YZr2Ir3 in P4/mmm by r²SCAN -> ε2 at 0.5 eV excluding the intraband (Drude) term 59, ε2 at 0.75 eV excluding the intraband (Drude) term 41, ε2 at 1 eV excluding the intraband (Drude) term 30, ε2 at 1.25 eV excluding the intraband (Drude) term 26, ε2 at 1.5 eV excluding the intraband (Drude) term 21, ε2 at 2 eV excluding the intraband (Drude) term 16
Ba2Au6InAl in C2/m, monoclinic by r²SCAN -> ε2 at 3 eV excluding the intraband (Drude) term 6.0, ε2 at 5 eV excluding the intraband (Drude) term 4.5
Pd3InAl2 in P4/mmm, tetragonal by r²SCAN -> ε2 at 0.5 eV excluding the intraband (Drude) term 19, ε2 at 0.75 eV excluding the intraband (Drude) term 12, ε2 at 1 eV excluding the intraband (Drude) term 11, ε2 at 1.25 eV excluding the intraband (Drude) term 8.1, ε2 at 1.5 eV excluding the intraband (Drude) term 6.0, ε2 at 2 eV excluding the intraband (Drude) term 4.4
Ir3PdSi4 in Pm, monoclinic by r²SCAN -> ε2 at 3 eV excluding the intraband (Drude) term 14, ε2 at 5 eV excluding the intraband (Drude) term 12
Y2SnSe in I41/amd, tetragonal by r2SCAN+rVV10 -> ε2 at 3 eV excluding the intraband (Drude) term 9.2, ε2 at 5 eV excluding the intraband (Drude) term 6.6
YSbTe in P4/nmm, tetragonal by r2SCAN+rVV10 -> ε2 at 0.5 eV excluding the intraband (Drude) term 6.9, ε2 at 0.75 eV excluding the intraband (Drude) term 12, ε2 at 1 eV excluding the intraband (Drude) term 7.0, ε2 at 1.25 eV excluding the intraband (Drude) term 15, ε2 at 1.5 eV excluding the intraband (Drude) term 9.9, ε2 at 2 eV excluding the intraband (Drude) term 6.0
VWNiIr in Pmmm, orthorhombic by r²SCAN -> ε2 at 3 eV excluding the intraband (Drude) term 24, ε2 at 5 eV excluding the intraband (Drude) term 12
half-Heusler MnPdSb in F-43m by r²SCAN -> ε2 at 3 eV excluding the intraband (Drude) term 13, ε2 at 5 eV excluding the intraband (Drude) term 9.4